{"formula": "NaSr3TaO6", "sg": "R-3c, rhombohedral", "case": "neutral Na vacancy, simulation box of 44 atoms", "xc": "r2SCAN+D3(BJ)-ATM", "total spin magnetic moment of the cell [μ_B]": 1, "largest local magnetic moment (spin contribution) [μ_B]": 0.138}
{"formula": "FeGaAl", "sg": "I4mm, tetragonal", "case": "neutral Fe antisite on the Ga site, simulation box of 27 atoms", "xc": "r2SCAN+rVV10", "total spin magnetic moment of the cell [μ_B]": 14.95, "largest local magnetic moment (spin contribution) [μ_B]": 2.801}
{"formula": "GaS", "sg": "R-3m, rhombohedral", "case": "substitutional Fe impurity at the Ga site, 1 out of 14", "xc": "r2SCAN+rVV10", "total spin magnetic moment of the cell [μ_B]": 5, "largest local magnetic moment (spin contribution) [μ_B]": 3.616}
{"formula": "Hg2Zn6S5Se3", "sg": "R3m, rhombohedral", "case": "substitutional As impurity at the Se site (site 1 of 3), 1 out of 9", "xc": "r2SCAN+D3(BJ)", "remark": "doubtful", "total spin magnetic moment of the cell [μ_B]": 0.250, "largest local magnetic moment (spin contribution) [μ_B]": 0.062}
{"formula": "InGa6AlN8", "sg": "P-4m2, tetragonal", "case": "neutral Ga vacancy (site 2 of 2), simulation box of 32 atoms", "xc": "r2SCAN", "total spin magnetic moment of the cell [μ_B]": 3, "largest local magnetic moment (spin contribution) [μ_B]": 0.510}
{"formula": "SiO2", "sg": "C2", "case": "Sb substituting for Si (site 4 of 4), 25% Sb", "xc": "r2SCAN", "total spin magnetic moment of the cell [μ_B]": 1, "largest local magnetic moment (spin contribution) [μ_B]": 0.222}
{"formula": "InAl3P2Sb2", "sg": "R3m", "case": "Sn substituting for Sb (next to 4 Al), 1 in 8", "xc": "MGGAC", "remark": "doubtful: the moment doesn't fit the electron count, so bands are partly filled on this k-mesh", "total spin magnetic moment of the cell [μ_B]": 0.556, "largest local magnetic moment (spin contribution) [μ_B]": 0.158}
{"formula": "Ga5AlNP5", "sg": "Pm", "case": "neutral P vacancy (site 5 of 5), 24-atom cell", "xc": "PBEsol+D3", "remark": "doubtful", "total spin magnetic moment of the cell [μ_B]": 0.202, "largest local magnetic moment (spin contribution) [μ_B]": 0.038}
{"formula": "In2TeS4", "sg": "I4/m, tetragonal", "case": "neutral In vacancy, simulation box of 28 atoms", "xc": "HLE17", "total spin magnetic moment of the cell [μ_B]": 3.011, "largest local magnetic moment (spin contribution) [μ_B]": 0.258}
{"formula": "FeSi2", "sg": "Cmce, orthorhombic", "case": "substitutional Co impurity at the Si site (site 1 of 2), 1 out of 16", "xc": "r2SCAN", "total spin magnetic moment of the cell [μ_B]": 5, "largest local magnetic moment (spin contribution) [μ_B]": 1.804}
{"formula": "Cs2RbAlCl6", "sg": "Fm-3m", "case": "neutral Rb interstitial, 30-atom cell", "xc": "r2SCAN", "total spin magnetic moment of the cell [μ_B]": 1, "largest local magnetic moment (spin contribution) [μ_B]": 0.463}
{"formula": "BaIrRhCu", "sg": "R3m, rhombohedral", "case": "substitutional In impurity at the Ir site, 1 out of 8", "xc": "r2SCAN", "remark": "doubtful", "total spin magnetic moment of the cell [μ_B]": 5.974}
{"formula": "Ba4OBr6", "sg": "P63mc, hexagonal", "case": "substitutional Y impurity at the Ba site (10-fold site), 1 out of 16", "xc": "r2SCAN+rVV10", "total spin magnetic moment of the cell [μ_B]": 1, "largest local magnetic moment (spin contribution) [μ_B]": 0.131}
{"formula": "CsHgAlF6", "sg": "P312, trigonal", "case": "neutral F vacancy, simulation box of 27 atoms", "xc": "PBEsol", "total spin magnetic moment of the cell [μ_B]": 1, "largest local magnetic moment (spin contribution) [μ_B]": 0.286}
{"formula": "Zn2SiO4-II", "case": "substitutional Re impurity at the Si site, 1 out of 4", "xc": "mTASK", "total spin magnetic moment of the cell [μ_B]": 1, "largest local magnetic moment (spin contribution) [μ_B]": 0.843}
{"formula": "YZnPS", "case": "substitutional As impurity at the S site in a sheet, 1 out of 8", "xc": "LDA", "remark": "doubtful: the moment doesn't fit the electron count, so bands are partly filled on this k-mesh", "total spin magnetic moment of the cell [μ_B]": 0.778, "largest local magnetic moment (spin contribution) [μ_B]": 0.185}
{"formula": "Sn7Ge9", "sg": "P3m1", "case": "neutral Ge vacancy (site 9 of 9), 48-atom cell", "xc": "r2SCAN+D3(BJ)-ATM", "remark": "doubtful: the moment doesn't fit the electron count, so bands are partly filled on this k-mesh", "total spin magnetic moment of the cell [μ_B]": 0.667, "largest local magnetic moment (spin contribution) [μ_B]": 0.096}
{"formula": "RbKSc2S4", "sg": "P-6m2, hexagonal", "case": "substitutional Ca impurity at the Sc site, 1 out of 8", "xc": "PBEsol", "remark": "doubtful", "total spin magnetic moment of the cell [μ_B]": 0.395, "largest local magnetic moment (spin contribution) [μ_B]": 0.047}
{"formula": "CaCrP2O7", "sg": "P-1, triclinic", "case": "neutral Ca vacancy, simulation box of 44 atoms", "xc": "LDA", "remark": "not the ground state", "total spin magnetic moment of the cell [μ_B]": 14, "largest local magnetic moment (spin contribution) [μ_B]": 3.877}
{"formula": "anatase TiO2", "sg": "I41/amd, tetragonal", "case": "substitutional Au impurity at the Ti site, 1 out of 10", "xc": "mBJ", "total spin magnetic moment of the cell [μ_B]": 1, "largest local magnetic moment (spin contribution) [μ_B]": 0.402}
{"formula": "Sn6SiO8", "sg": "F-43m", "case": "Mn substituting for Sn, 8.33% Mn", "xc": "PBEsol", "total spin magnetic moment of the cell [μ_B]": 5, "largest local magnetic moment (spin contribution) [μ_B]": 3.936}
{"formula": "Cd3Zn5S5Se3", "sg": "Pm, monoclinic", "case": "substitutional Bi impurity at the Se site (next to 3 Cd and 1 Zn), 1 out of 6", "xc": "PBEsol", "remark": "doubtful", "total spin magnetic moment of the cell [μ_B]": 0.109, "largest local magnetic moment (spin contribution) [μ_B]": 0.025}
{"formula": "Cs2SrMgBi2", "sg": "P-4m2, tetragonal", "case": "neutral Bi interstitial, simulation box of 24 atoms", "xc": "r2SCAN+rVV10", "total spin magnetic moment of the cell [μ_B]": 1, "largest local magnetic moment (spin contribution) [μ_B]": 0.186}
{"formula": "ZnN6", "sg": "C2, monoclinic", "case": "substitutional Ge impurity at the N site (site 6 of 8), 1 out of 48", "xc": "PBEsol", "total spin magnetic moment of the cell [μ_B]": 1, "largest local magnetic moment (spin contribution) [μ_B]": 0.188}
{"formula": "KAlC2O6", "sg": "R-3, rhombohedral", "case": "substitutional N impurity at the O site, dopant: N, 16.7%", "xc": "TASK", "total spin magnetic moment of the cell [μ_B]": 0.999, "largest local magnetic moment (spin contribution) [μ_B]": 0.658}
{"formula": "MnBi2GeS6", "sg": "R3, rhombohedral", "case": "substitutional Cd impurity at the Bi site (site 1 of 2), 1 out of 6", "xc": "r2SCAN+rVV10", "remark": "not the ground state; doubtful: the moment doesn't fit the electron count, so bands are partly filled on this k-mesh", "total spin magnetic moment of the cell [μ_B]": 10.41, "largest local magnetic moment (spin contribution) [μ_B]": 4.129}
{"formula": "ilmenite-type MgSiO3", "case": "substitutional Ga impurity at the Si site, 1 out of 8", "xc": "rVV10", "total spin magnetic moment of the cell [μ_B]": 0.999, "largest local magnetic moment (spin contribution) [μ_B]": 0.092}
{"formula": "CaZrGeO5", "sg": "P-1, triclinic", "case": "substitutional Lu impurity at the Zr site (site 2 of 2), 1 out of 4", "xc": "PBEsol", "total spin magnetic moment of the cell [μ_B]": 1, "largest local magnetic moment (spin contribution) [μ_B]": 0.193}
{"formula": "La3AgSnS7", "sg": "P63, hexagonal", "case": "substitutional P impurity at the S site (site 2 of 3), 1 out of 14", "xc": "PBEsol", "remark": "doubtful", "total spin magnetic moment of the cell [μ_B]": 0.500, "largest local magnetic moment (spin contribution) [μ_B]": 0.180}
{"formula": "thortveitite-type In2Ge2O7", "case": "substitutional Nb impurity at the In site, 1 out of 6", "xc": "PBEsol", "remark": "doubtful", "total spin magnetic moment of the cell [μ_B]": 0.122, "largest local magnetic moment (spin contribution) [μ_B]": 0.034}
{"formula": "BaLaCuS2Se", "sg": "Cmcm", "case": "P substituting for Se, 1 in 6", "xc": "r2SCAN", "total spin magnetic moment of the cell [μ_B]": 1, "largest local magnetic moment (spin contribution) [μ_B]": 0.214}
{"formula": "Ba2UCu2S5", "sg": "C2/m, monoclinic", "case": "neutral Ba vacancy, simulation box of 30 atoms", "xc": "PBEsol", "total spin magnetic moment of the cell [μ_B]": 4, "largest local magnetic moment (spin contribution) [μ_B]": 1.306}